Calculated properties

orthorhombic PtCuY₂Ba₂O₈ (Pnma, #62); r²SCAN+U; Weiss constant θ: 1.6 K